Calculated properties

Crystal	Case	Method	Remark	Valence band maximum below the vacuum level [eV]
PtSSe	free-standing 2D crystal	MS2	doubtful	5.84
WMoS2Se2	sheet	PBEsol	-	5.52
HfS2	sheet	MS2	-	6.67
TiSnS4	free-standing 2D crystal	HSE06	-	6.99